DFT results

formula; space group; theory; result
V₂Ta₃CN₄; P3m1; PBEsol; "elastic constant C33 854.9 GPa; elastic constant C44 213.8 GPa; Poisson's ratio (Voigt–Reuss–Hill average) 0.222; speed of sound (longitudinal, polycrystalline) 7.367 km/s; speed of sound (shear waves, polycrystal) 4.402 km/s; Debye temperature from elastic wave velocities 675.2 K"
CuLaBN; P4/nmm; PBEsol; "elastic constant C33 233.0 GPa; elastic constant C44 75.39 GPa; Poisson's ratio (Voigt–Reuss–Hill average) 0.295; speed of sound (longitudinal, polycrystalline) 5.779 km/s; speed of sound (shear waves, polycrystal) 3.114 km/s; Debye temperature from elastic wave velocities 437.8 K"
LiZr₅; P4/mmm; PBEsol; "elastic constant C33 58.20 GPa; elastic constant C44 46.65 GPa; Poisson's ratio (Voigt–Reuss–Hill average) 0.279; speed of sound (longitudinal, polycrystalline) 4.086 km/s; speed of sound (shear waves, polycrystal) 2.262 km/s; Debye temperature from elastic wave velocities 270.0 K"
RbLi2BiCl6; R-3; PBEsol; "elastic constant C33 22.96 GPa; elastic constant C44 5.19 GPa; Poisson's ratio (Voigt–Reuss–Hill average) 0.284; speed of sound (longitudinal, polycrystalline) 2.914 km/s; speed of sound (shear waves, polycrystal) 1.600 km/s; Debye temperature from elastic wave velocities 172.2 K"
MnAlSn; I4mm; PBEsol; "elastic constant C33 197.1 GPa; elastic constant C44 119.8 GPa; Poisson's ratio (Voigt–Reuss–Hill average) 0.232; speed of sound (longitudinal, polycrystalline) 5.905 km/s; speed of sound (shear waves, polycrystal) 3.487 km/s; Debye temperature from elastic wave velocities 465.7 K"
Bi₂Ni₂LaMg; P-3m1; HSE06; "elastic constant C33 111.9 GPa; elastic constant C44 31.59 GPa; Poisson's ratio (Voigt–Reuss–Hill average) 0.329; speed of sound (longitudinal, polycrystalline) 3.692 km/s; speed of sound (shear waves, polycrystal) 1.863 km/s; Debye temperature from elastic wave velocities 224.2 K"
Al₂Mo₃Ru₃; R32; HSE06; "elastic constant C33 370.2 GPa; elastic constant C44 120.5 GPa; Poisson's ratio (Voigt–Reuss–Hill average) 0.325; speed of sound (longitudinal, polycrystalline) 6.425 km/s; speed of sound (shear waves, polycrystal) 3.273 km/s; Debye temperature from elastic wave velocities 450.5 K"
Cs3NaW2O8; P-3m1; PBEsol; "elastic constant C33 70.04 GPa; elastic constant C44 8.29 GPa; max. Γ phonon freq. (computed cell) 924.4 1/cm; Poisson's ratio (Voigt–Reuss–Hill average) 0.301; speed of sound (longitudinal, polycrystalline) 2.769 km/s; speed of sound (shear waves, polycrystal) 1.476 km/s"
PdNiTi₄; P4/mmm; HSE06; "elastic constant C33 172.7 GPa; elastic constant C44 82.85 GPa; Poisson's ratio (Voigt–Reuss–Hill average) 0.328; speed of sound (longitudinal, polycrystalline) 6.023 km/s; speed of sound (shear waves, polycrystal) 3.048 km/s; Debye temperature from elastic wave velocities 411.3 K"
Y2Sc2O; P4/mmm; BEEF-vdW; "elastic constant C33 142.9 GPa; elastic constant C44 57.17 GPa; Poisson's ratio (Voigt–Reuss–Hill average) 0.241; speed of sound (longitudinal, polycrystalline) 5.403 km/s; speed of sound (shear waves, polycrystal) 3.157 km/s; Debye temperature from elastic wave velocities 372.6 K"
GaZrCa; P4/nmm; PBEsol; "elastic constant C33 80.30 GPa; elastic constant C44 22.90 GPa; Drude ħω_p (rms average over x, y and z) 3.237 eV; in-plane Drude plasma frequency 3.829 eV; c-axis Drude plasma frequency 1.449 eV; ρ0λ averaged over transport directions 18.19 10⁻¹⁶ Ω m²"
Zr2N2Te; P63/mmc; PBEsol; "elastic constant C33 218.4 GPa; elastic constant C44 78.36 GPa; Poisson's ratio (Voigt–Reuss–Hill average) 0.298; speed of sound (longitudinal, polycrystalline) 5.812 km/s; speed of sound (shear waves, polycrystal) 3.119 km/s; Debye temperature from elastic wave velocities 408.9 K"
Pt5Mg; P4/mmm; PBEsol; "elastic constant C33 304.5 GPa; elastic constant C44 85.14 GPa; Poisson's ratio (Voigt–Reuss–Hill average) 0.353; speed of sound (longitudinal, polycrystalline) 4.209 km/s; speed of sound (shear waves, polycrystal) 2.007 km/s; Debye temperature from elastic wave velocities 271.9 K"
Ir₃CoTa₂; R-3m; PBEsol; "elastic constant C33 543.3 GPa; elastic constant C44 117.7 GPa; Poisson's ratio (Voigt–Reuss–Hill average) 0.307; speed of sound (longitudinal, polycrystalline) 5.157 km/s; speed of sound (shear waves, polycrystal) 2.719 km/s; Debye temperature from elastic wave velocities 368.8 K"
BiNiLa; P6₃/mmc; r2SCAN; "elastic constant C33 92.29 GPa; elastic constant C44 38.69 GPa; Poisson's ratio (Voigt–Reuss–Hill average) 0.366; speed of sound (longitudinal, polycrystalline) 3.474 km/s; speed of sound (shear waves, polycrystal) 1.597 km/s; Debye temperature from elastic wave velocities 183.2 K"
InCsS₂; I-4m2; PBEsol; "elastic constant C33 55.87 GPa; elastic constant C44 20.77 GPa; Poisson's ratio (Voigt–Reuss–Hill average) 0.269; speed of sound (longitudinal, polycrystalline) 3.639 km/s; speed of sound (shear waves, polycrystal) 2.047 km/s; Debye temperature from elastic wave velocities 221.8 K"